Simulation summary

LDA predicts that a Ga dopant on a Tl site in rhombohedral KTlO2 (potassium thallium oxide) (R-3m) (substituted fraction x = 1/13) (remark: doubtful: it includes the strain energy of another functional's geometry) has a substitution energy E_sub of -2.38 eV.